DFT results

Calculations on EuMn2Zn10 (space group Cmcm) with PBE+U yield a largest atomic spin magnetic moment of 6.720 μB.
Calculations on NdLaO3 (space group No. 156) (ε_biax = +1.6% in the (0001) plane, all other strains zero) with LDA yield a largest atomic spin magnetic moment of 2.812 μB, a strain-induced change in total energy of 7.936 meV atom⁻¹ and a half-trace of the in-plane stress tensor (compression negative) of 5.548 GPa.